Simulation summary

Q: What does PBEsol ΔSCF on r²SCAN geometries give for a Ti atom (bonded to 5 N at 2.06 to 2.14 Å and 1 O at 2.10 Å; bonded to the added O; 2.3 Å into the electrode from the electrode's outer plane) at interstitial O (0.3 Å into the electrode from the electrode's outer plane) in a stack of (010)-oriented monoclinic HfO2 between two (001)-oriented TiN electrodes with O added at an areal density of 7.5 nm⁻² (remark: atoms' shifts narrowly missed their lab check; one small model of the interface; includes a wider rearrangement of the stack; atoms move off their sites)?
A: The Ti 2p3/2 BE (vs. EF, calibrated to one measured line) is 455.86 eV, the Ti 2p binding energy shift with respect to the average peak position within the electrode without the defect is 0.28 eV, the Ti 2p core-level shift in the initial-state approximation, relative to the average for atoms inside the electrode in the absence of the defect is 0.28 eV and the final-state shift ΔE_final(Ti 2p) from the defect-free electrode-interior average is 0.00 eV.

Q: What does r²SCAN ΔSCF on r²SCAN+rVV10 geometries give for a surface Ti atom (bonded to 5 N, and to C of the adsorbate; 0.1 Å below the adsorbate-free surface's top heavy atom) beside intact adsorbed CF2 on bare TiN(100) (coverage 0.86 per nm²) (remark: its lab check passed, but had no case like this; its calibration, in a metal, may not carry over)?
A: The Ti 2p3/2 binding energy (referenced to the Fermi level, calibrated to one measured line) is 454.84 eV.

Task: estimate the HSE06 ΔSCF on r²SCAN+rVV10 geometries result for a surface Ti atom (bonded to 6 O; 1.5 Å below the adsorbate-free surface's top heavy atom) beside reacted SiH2I2 (split into H2ISi (on O) and I (on Ti)) on OH-terminated anatase TiO2(001) (4.7 terminal OH nm⁻²) (areal coverage of 0.78 per square nanometer) (remark: its lab check passed, but had no case like this; the real surface's full reconstruction is left out; its calibration, in a metal, may not carry over; other products may be lower; less sure, as electrons probably drifted into a level that the hole pulls down; less sure for a transition metal in a compound).
Answer: EB(Ti 2p3/2) (adsorbate-free surface E_vac = 0, calibrated to one experimental line) 463.11 eV

Q: What does PBEsol ΔSCF on r²SCAN+rVV10 geometries give for a Ti atom (in I3Ti; bonded to 3 I, and to 4 Rh of the surface) of reacted TiI4 (split into I3Ti (on Rh) and I (on Rh)) on bare Rh(111) (coverage 1.01 per nm²) (remark: its lab check passed, but had no case like this; its calibration, in a metal, may not carry over; other products may be lower; less sure for a transition metal in a compound)?
A: The Ti 2p3/2 binding energy (referenced to the Fermi level, calibrated to one measured line) is 454.36 eV.

Q: What does r²SCAN ΔSCF give for a Ti atom (bonded to 1 H at 1.92 Å and 5 N at 2.04 to 2.16 Å; bonded to the added H; 1.9 Å into the electrode from the electrode's outer plane) at interstitial H (3.6 Å into the electrode from the electrode's outer plane) in a stack of TiN(001)/a-Al2O3/TiN(001) MIM structure (remark: atoms' shifts narrowly missed their lab check; one small model of the interface; the stack has a lower, rebuilt form)?
A: The Ti 2p3/2 BE (vs. EF, calibrated to one measured line) is 454.90 eV and the Ti 2p binding energy shift with respect to the average peak position within the electrode without the defect is -0.28 eV.

Q: What does PBEsol ΔSCF on r²SCAN+rVV10 geometries give for a surface Ti atom (bonded to 8 Si, and to Br of the adsorbate; 0.1 Å above the adsorbate-free surface's top heavy atom; one of 2 alike) beside reacted SiBr4 (split into Br2Si (on Si and Ti) and 2 × Br (on Ti)) on bare C54-TiSi2(001) (coverage 0.64 per nm²) (remark: its lab check passed, but had no case like this; the thin slab distorts; the surface is metastable, as it has a lower form; its calibration, in a metal, may not carry over; other products may be lower)?
A: The Ti 2p3/2 binding energy (referenced to the Fermi level, calibrated to one measured line) is 454.08 eV.

Task: estimate the PBEsol ΔSCF on r²SCAN+rVV10 geometries result for a surface Ti atom (bonded to 2 H and 9 Ti, and to C of the adsorbate; level with the adsorbate-free surface's top heavy atom) beside reacted SiMe2(NMe2)2 (split into C4H10NSi (on Ti), 2 × H (on Ti) and C2H6N (on Ti)) on clean Ti(0001) surface (areal coverage of 0.84 per square nanometer) (remark: its lab check passed, but had no case like this; other products may be lower).
Answer: Ti 2p3/2 binding energy (referenced to the Fermi level, calibrated to one measured line) 453.86 eV and Ti 2p3/2 CLS relative to the substrate component 0.12 eV

Q: What does LAK ΔSCF on r²SCAN geometries give for a Ti atom (bonded to 5 N at 1.98 to 2.47 Å, 1 O at 2.02 Å and 1 F at 2.05 Å; bonded to the added F; 0.3 Å outside the electrode's outer plane) at interstitial F (2.1 Å into the monoclinic ZrO2(010) from the electrode's outer plane) in a stack of monoclinic ZrO2(010) between TiN(001) electrodes with 5.5 more O per nm² (remark: atoms' shifts narrowly missed their lab check; one small model of the interface; includes a wider rearrangement of the stack)?
A: The Ti 2p3/2 BE (vs. EF, calibrated to one measured line) is 456.15 eV and the Ti 2p binding energy shift with respect to the average peak position within the electrode without the defect is 1.23 eV.